Q: What does DFT-HSE06 give for the (0 1 0) face of monoclinic LaY2ScO6 (lanthanum yttrium scandium oxide) in Cm, no. 8 (thickness t = 7.4 Å)?
A: The γ_surf is 1.01 J m⁻².

Task: estimate the DFT-r2SCAN result for the (0 1 0) face of monoclinic Li2CaBr4 (lithium calcium bromide) in C2/m, no. 12 (thickness t = 8.5 Å).
Answer: γ_surf 0.29 J m⁻²

Task: estimate the DFT-r2SCAN result for the (1 0 0) face of orthorhombic Lu2TlF7 (lutetium thallium fluoride) in Cmmm, no. 65 (thickness t = 6.9 Å).
Answer: γ_surf 0.49 J m⁻²

Q: What does DFT-HSE06 give for the (1 0 0) face of orthorhombic intermetallic NbPtPd4 in Cmmm, no. 65 (thickness t = 3.9 Å) (remark: doubtful: it includes the strain energy of another functional's geometry)?
A: The γ_surf is 1.83 J m⁻².

Q: What does DFT-r2SCAN give for the (10-10) face of hexagonal manganese monogermanide in P6/mmm, no. 191 (thickness t = 15.9 Å)?
A: The γ_surf is 1.31 J m⁻².

Q: What does DFT-PBEsol give for the (0 0 1) face of orthorhombic intermetallic YScIr in Pnma, no. 62 (thickness t = 8.6 Å)?
A: The γ_surf is 1.21 J m⁻².

Q: What does DFT-HSE06 give for the (100) surface of IrAsTe in Pmn21 (17.7 Å film) (remark: doubtful: it includes the strain energy of another functional's geometry)?
A: The γ_surf is 1.48 J m⁻².

Q: What does DFT-PBEsol give for the (1 0 1) face of tetragonal CsRh2As2 (cesium rhodium arsenide) in I4/mmm, no. 139 (thickness t = 11.5 Å)?
A: The γ_surf is 0.91 J m⁻².

Task: estimate the BEEF-vdW result for the (100) surface of V3Mo4 in I4/mmm (4.6 Å film) (remark: doubtful: it includes the strain energy of another functional's geometry).
Answer: γ_surf 3.23 J m⁻²

Task: estimate the r²SCAN+D3(BJ) result for the (10-10) face of hexagonal Mg3CuAl3Ge2 (magnesium copper aluminum germanide) in P-62m, no. 189 (thickness t = 5.8 Å).
Answer: γ_surf 1.20 J m⁻²

Q: What does PET-OMat-S (machine-learned potential) give for the (0 0 1) face of tetragonal Ti2As (titanium arsenide) in I4/mmm, no. 139 (thickness t = 7.0 Å)?
A: The γ_surf is 1.33 J m⁻².

Q: What does WC give for the (11-20) surface of Ga3B2NP4 in R3m (5.2 Å film) (remark: doubtful: it includes the strain energy of another functional's geometry)?
A: The γ_surf is 1.01 J m⁻².

Task: estimate the MACE-MPA-0 (machine-learned potential) result for the (10-10) face of hexagonal intermetallic Y6MnSn2 in P-62m, no. 189 (thickness t = 20.9 Å).
Answer: γ_surf 0.92 J m⁻²

Q: What does SCAN+rVV10 give for the (0 1 0) face of orthorhombic intermetallic TiIr2 in Cmmm, no. 65 (thickness t = 17.7 Å) (remark: doubtful: it includes the strain energy of another functional's geometry)?
A: The γ_surf is 3.60 J m⁻².

Task: estimate the MACE-MPA-0 (machine-learned potential) result for the (010) surface of BaPtZn3 in Cmc21 (12.0 Å film).
Answer: γ_surf 0.51 J m⁻²

Q: What does BEEF-vdW give for the (1 0 0) face of tetragonal intermetallic Ti4Co in I4/m, no. 87 (thickness t = 14.0 Å) (remark: doubtful: it includes the strain energy of another functional's geometry)?
A: The γ_surf is 2.16 J m⁻².

Q: What does DFT-PBEsol give for the (101) surface of SrNi4Ga2 in I4/mcm (5.2 Å film)?
A: The γ_surf is 1.30 J m⁻².

Task: estimate the DFT-HSE06 result for the (100) surface of CaPtZnAl2 in I4mm (6.2 Å film) (remark: doubtful: it includes the strain energy of another functional's geometry).
Answer: γ_surf 1.14 J m⁻²

Q: What does MACE-MPA-0 (machine-learned potential) give for the (0 1 0) face of orthorhombic Rb2TlBr3 (rubidium thallium bromide) in Immm, no. 71 (thickness t = 10.1 Å)?
A: The γ_surf is 0.09 J m⁻².

Task: estimate the SevenNet-0 (machine-learned potential) result for the (0 1 0) face of monoclinic YInSe3 (yttrium indium selenide) in P21/m, no. 11 (thickness t = 8.3 Å).
Answer: γ_surf 0.33 J m⁻²

Q: What does DFT-r2SCAN give for the (1 1 0) face of tetragonal intermetallic PtHg in P4/mmm, no. 123 (thickness t = 4.2 Å)?
A: The γ_surf is 0.94 J m⁻².

Task: estimate the DFT-HSE06 result for the (11-20) surface of Ba6Pd2Zn in P-31m (3.9 Å film) (remark: doubtful: it includes the strain energy of another functional's geometry).
Answer: γ_surf 0.42 J m⁻²

Q: What does DFT-HSE06 give for the (0 1 0) face of monoclinic Ga2Al3As5 (gallium aluminum arsenide) in Cm, no. 8 (thickness t = 8.0 Å)?
A: The γ_surf is 0.75 J m⁻².

Q: What does DFT-PBEsol give for the (1 0 0) face of monoclinic Au3BiInSb in P21/m, no. 11 (thickness t = 14.8 Å)?
A: The γ_surf is 0.52 J m⁻².

Q: What does DFT-r2SCAN give for the (1 0 1) face of tetragonal Cu2ZnBr4 (copper zinc bromide) in I-42m, no. 121 (thickness t = 5.0 Å)?
A: The γ_surf is 0.12 J m⁻².

Task: estimate the PET-OMAD-S (machine-learned potential) result for the (1 0 0) face of orthorhombic HgS4SeZn4 in Imm2, no. 44 (thickness t = 7.8 Å).
Answer: γ_surf 0.40 J m⁻²

Q: What does BEEF-vdW give for the (11-20) face of rhombohedral MgHfAs2 (magnesium hafnium arsenide) in R3m, no. 160 (thickness t = 7.6 Å) (remark: doubtful: it includes the strain energy of another functional's geometry)?
A: The γ_surf is 0.89 J m⁻².

Task: estimate the SevenNet-l3i5 (machine-learned potential) result for the (1 0 0) face of monoclinic Sn2Te5 (tin telluride) in C2/m, no. 12 (thickness t = 17.5 Å).
Answer: γ_surf 0.11 J m⁻²

Task: estimate the DFT-PBEsol result for the (10-10) face of rhombohedral intermetallic Sc2Au4ZnGa in R-3m, no. 166 (thickness t = 6.6 Å).
Answer: γ_surf 1.25 J m⁻²

Task: estimate the DFT-HSE06 result for the (1 0 0) face of orthorhombic intermetallic Ta3Pd in Cmmm, no. 65 (thickness t = 6.9 Å) (remark: doubtful: it includes the strain energy of another functional's geometry).
Answer: γ_surf 2.75 J m⁻²

Task: estimate the PET-OMat-S+D3(BJ) (machine-learned potential) result for the (11-20) face of trigonal BaFeIO6 in P312, no. 149 (thickness t = 5.2 Å) (remark: not the ground state).
Answer: γ_surf 1.12 J m⁻²

Task: estimate the DFT-HSE06 result for the (0 0 1) face of orthorhombic SeTe in P212121, no. 19 (thickness t = 11.0 Å) (remark: doubtful: it includes the strain energy of another functional's geometry).
Answer: γ_surf -0.03 J m⁻²